Calculated properties

H interstitial in low-density amorphous InGaZnO<sub>4</sub> (5.24 g/cm³), H bound to a pair of Zn atoms at distances of 1.73 and 1.78 Å, q = -1, no O closer to H than the one at 2.88 Å by r²SCAN (remark: a learned potential made the glass; this method's wavenumbers just missed their lab check) -> highest harmonic wavenumber of H 1342 cm-1, Bader charge of H -0.45 e